Simulation summary

According to AM05, VFe in Pm-3m has a density of states within about 0.2 eV of the Fermi level of 1.347 states/eV per atom, a mean Fermi velocity of 2.736 10⁵ m/s, a spin polarisation near the Fermi level of 60.78 % and a largest spin moment on one atom of 0.908 μB. Experimentally, it has an ordered moment of 1.14 μB (CsCl type, ordered, for Fe, approximate, derived from sublattice moments of 80% ordered sample).

At the PBE+D3(BJ) level, a free-standing 2D crystal of iron cobalt oxide (FeCoO₄) in P2/m (1 monolayer) shows a density of states within about 0.2 eV of the Fermi level of 0.585 states/eV per atom, a spin polarisation near the Fermi level of -92.59 % and a largest spin moment on one atom of 2.038 μB.

According to PBE, the ordered PtGe₀.₅Si₀.₅ (010) surface in Pmc2₁ (18.3-Å-thick slab) has a density of states within about 0.2 eV of the Fermi level of 0.384 states/eV per atom.

According to PBEsol, the (112̄0) surface of PdAuCuSn₂ intermetallic in P3m1 (6.7-Å-thick slab) has a density of states within about 0.2 eV of the Fermi level of 0.449 states/eV per atom.

According to PBE, a (001) surface slab of Ag (with a thickness of about 10 Å) has a density of states within about 0.2 eV of the Fermi level of 0.263 states/eV per atom.

At the WC level, the rocksalt ZrN (110) surface (4.8-Å-thick slab) shows a density of states within about 0.2 eV of the Fermi level of 0.597 states/eV per atom.

At the PBEsol level, PtAl intermetallic in P4/mmm shows a density of states within about 0.2 eV of the Fermi level of 0.328 states/eV per atom and a mean Fermi velocity of 9.360 10⁵ m/s.

At the PW91 level, a (0001) surface slab of Ru₂Ir intermetallic (thickness ≈ 13 Å, indexed as {111} in the underlying cubic cell) shows a density of states within about 0.2 eV of the Fermi level of 1.170 states/eV per atom.

According to LDA, the (010) surface of RuIr₅ intermetallic in C2/m (16.2-Å-thick slab) has a density of states within about 0.2 eV of the Fermi level of 1.042 states/eV per atom.

According to PW91, the (100) surface of titanium vanadium oxide (TiVO₄) in P4̄2₁m (6.8-Å-thick slab) (remark: doubtful) has a density of states within about 0.2 eV of the Fermi level of 0.271 states/eV per atom and a spin polarisation near the Fermi level of 89.13 %.

At the LDA level, the (001) surface of TiW intermetallic in P2₁/m (20.5-Å-thick slab) shows a density of states within about 0.2 eV of the Fermi level of 1.288 states/eV per atom.

At the PBEsol level, the (110) surface of Ru2CoPtAl4 in P4/mmm (6.3 Å film) shows a density of states within about 0.2 eV of the Fermi level of 0.805 states/eV per atom.

At the RPBE level, the C54 TiSi₂ (001) surface in Fddd (4.3-Å-thick slab) shows a density of states within about 0.2 eV of the Fermi level of 0.784 states/eV per atom.

At the PBE level, the dhcp Al (0001) surface in P6₃/mmc (16.6-Å-thick slab) shows a density of states within about 0.2 eV of the Fermi level of 0.427 states/eV per atom.

According to LDA, the (100) surface of lanthanum nickel phosphide (LaNi₂P₂) in I4/mmm (4.0-Å-thick slab) has a density of states within about 0.2 eV of the Fermi level of 0.608 states/eV per atom.

According to PBE+D3(BJ), a sheet of 1T-TiTe2 in P-3m1 (1 layer) has a density of states within about 0.2 eV of the Fermi level of 0.495 states/eV per atom.